Q: What does r2SCAN+rVV10 give for the reaction N2H4(g) → NH2* + NH2* (dissociative adsorption; NH2 goes to the N atom and NH2 to the In atom) at two bonded surface atoms (bare In and bare N) on unpassivated clean InN(10-10) surface (surface supercell of 1.61 nm²)?
A: The ZPE correction to the activation barrier, relative to the adsorbed state is -0.20 eV, the ΔE_ZPE of the TS with respect to the separated reactants is -0.13 eV, the zero-point correction to E_ads before reaction is 0.06 eV and the ΔZPE of reaction (separated reactants → product) is 0.00 eV.

Task: estimate the r2SCAN+rVV10 result for the etch step Cl2(g) → Cl (on a further Si) + Cl (on a further Si), with the surface's Si-Si and Si-Si parted, and Si-H formed (the first reaction of Cl2 near the Si-Si back bond of (*Si)SiCl3; once the site has reacted with 2 HCl) on Si(111), with one H on each top Si atom (1.15 nm² cell).
Answer: ZPE correction to the activation energy from the adsorbed state -0.05 eV, ZPVE correction to the saddle-point energy relative to isolated reactants -0.04 eV, ΔZPE of adsorption before reaction 0.01 eV and ΔZPE of reaction (separated reactants → product) 0.02 eV

Q: What does r2SCAN+rVV10 give for the reaction CH3* + H* → CH4(g) (recombinative desorption) at two top atoms that face each other across a trough (Ge-CH3 and Ge-H) on otherwise H-covered Ge(110) (1.36 nm² cell)?
A: The zero-point correction to the activation barrier, from the start of the path is -0.06 eV.

Task: estimate the r2SCAN+rVV10 result for the reaction O-SbCl2* + Te(SiMe3)2 → O-SbCl(Te(SiMe3))* + SiMe3Cl (ligand swap with a co-reactant; following O-H* + SbCl3 → O-SbCl2* + HCl; the grafted Sb is bonded to one O of the surface) on hydroxylated (101) surface of α-cristobalite SiO2, 4.9 OH nm⁻², all single silanols (surface supercell of 1.63 nm²).
Answer: ZPE correction to the activation barrier, relative to the adsorbed state 0.01 eV, ΔE_ZPE of the TS with respect to the separated reactants 0.02 eV, zero-point correction to E_ads before reaction 0.01 eV and ZPE(separated products) − ZPE(separated reactants) -0.01 eV

Task: estimate the r2SCAN+rVV10 result for the ligand transfer F* + BCl3 → Cl* + BFCl2, which hands Cl to a top Al atom (originally bonded to 2 O and 2 F; already with 1 Cl in place of as many F) on fluorinated α-Al2O3 (0001) surface with an F coverage of 10.2 nm⁻² (cell area 1.37 nm²) (remark: the saddle may be that of another motion; the starting surface has a lower form).
Answer: ZPE correction to the activation energy from the adsorbed state 0.00 eV and ZPVE correction to the saddle-point energy relative to isolated reactants 0.02 eV

Q: What does r2SCAN+rVV10 give for the etch step *In + *AsH2 + HF(g) → *In-F + AsH3(g) (HF turning AsH2 into AsH3; once the site has reacted with 2 HF) on bare InAs(110) (1.57 nm² cell) (remark: the saddle covers only a later part of the step)?
A: The zero-point energy correction to the barrier relative to the adsorbed reactant is -0.14 eV and the ΔE_ZPE of the transition state vs. separated reactants is -0.05 eV.

Q: What does r2SCAN+rVV10 give for the reaction C(CH3)3* → H* + CH2C(CH3)2(g) (β-hydride elimination; the group's β H atom goes to a surface As atom that is two bonds from its site) at the two atoms of one dimer (As-C(CH3)3 and bare As) on otherwise clean AlAs(001)-c(4×4)β (the block's central dimer, A_cell = 1.28 nm²) (remark: the saddle covers only part of the step)?
A: The zero-point correction to the activation barrier is -0.23 eV.

Task: estimate the r2SCAN+rVV10 result for the reaction N-H* + SiMe(OMe)3 → N-SiMe(OMe)2* + MeOH (first ligand exchange) on β-Si3N4(0001) functionalized with 6.0 NH2 and 6.0 NH per square nanometer (simulation cell of area 1.50 nm²).
Answer: ZPE correction to the activation energy relative to the adsorbed state -0.09 eV, change in zero-point energy from the separated reactants to the transition state -0.08 eV, zero-point correction to the adsorption energy of the unreacted molecule 0.01 eV and ZPE contribution to ΔE_rxn (separated products relative to separated reactants) -0.05 eV

Task: estimate the r2SCAN+rVV10 result for the reaction O-Zr(NMe2)3* + H2O → O-Zr(NMe2)2(OH)* + HNMe2 (co-reactant's ligand exchange; following O-H* + Zr(NMe2)4 → O-Zr(NMe2)3* + HNMe2; the grafted Zr is bonded to one O and two OH of the surface) on hydroxylated (0001) slab of hexagonal La2O3 bearing 10.0 OH per square nanometer of surface (surface supercell of 1.20 nm²) (remark: the saddle covers only a later part of the step).
Answer: zero-point correction to the activation barrier, from the start of the path -0.02 eV and ΔE_ZPE of the TS with respect to the separated reactants 0.16 eV

Task: estimate the r2SCAN+rVV10 result for the reaction AlCl3 → AlCl2* + Cl* (dissociative adsorption) on clean Cu(111) (surface supercell of 0.88 nm²) (remark: the saddle covers only part of the step).
Answer: ZPE correction to the activation barrier, relative to the adsorbed state -0.01 eV and ΔE_ZPE of the TS with respect to the separated reactants -0.01 eV

Task: estimate the r2SCAN+rVV10 result for the reaction O-In(NMe2)2* + H2O → O-In(NMe2)(OH)* + HNMe2 (co-reactant's ligand exchange; following O-H* + In(NMe2)3 → O-In(NMe2)2* + HNMe2; the grafted In is bonded to one O and one OH of the surface) on hydroxylated (0001) surface of wurtzite-type ZnO, bearing 5.6 bridging OH groups per square nanometre (surface supercell of 1.08 nm²) (remark: the polar slab has an unscreened field; the reference surface relaxed to a lower form).
Answer: ZPE contribution to the barrier height from an intermediate -0.02 eV, ΔE_ZPE of the TS with respect to the separated reactants 0.09 eV, zero-point correction to E_ads before reaction 0.15 eV and ZPE(separated products) − ZPE(separated reactants) 0.13 eV

Q: What does r2SCAN+rVV10 give for the ligand transfer F* + SnCl4 → Cl* + SnFCl3, which hands Cl to the added Zr atom (originally bonded to 6 F) on (100) surface of β-ZrF4 with one ZrF4 unit added (cell area 1.54 nm²) (remark: the saddle may be that of another motion)?
A: The ZPE correction to the activation energy from the adsorbed state is -0.01 eV and the ZPVE correction to the saddle-point energy relative to isolated reactants is 0.03 eV.